DFT results

Q: What does DFT-r2SCAN give for TaNi (R$\bar{3}$m) (remark: the magnetic order is undecided)?
A: The magnetization M is 0.1 μB/atom.

Task: estimate the DFT-r2SCAN result for CaPb$_{3}$Ru$_{4}$O$_{14}$ (R$\bar{3}$m).
Answer: ΔE$_{f}$ -1.4 eV per atom

Q: What does DFT-r2SCAN give for Ni4SmSi (Cmmm)?
A: The theoretical density is 8.43 g/cm³, the energy relative to competing phases is -53 meV/atom and the density of states at the Fermi energy is 0.62 per eV per atom.

Task: estimate the DFT-HSE06 result for ZnGa$_{2}$SiAs$_{4}$ (I$\bar{4}$2m).
Answer: theoretical minimum direct band gap 1.68 eV and theoretical electronic band gap E$_{g}$ with SOC included 1.59 eV

Task: estimate the DFT-r2SCAN result for Ca4HfGeO8 (P21/m).
Answer: magnetization M 0.0 μB/atom

Task: estimate the r2SCAN+rVV10 result for Na$_{2}$CdTe$_{2}$ (Cmc2$_{1}$).
Answer: magnetization M 0.0 μB/atom

Task: estimate the HSE06+D3 result for Ag2InAlTe4 (I-42m).
Answer: atomic volume 31 Å³ per atom

Task: estimate the DFT-r2SCAN result for Ru4Pt2Ga7 (I4/mmm).
Answer: ΔE$_{f}$ -0.4 eV per atom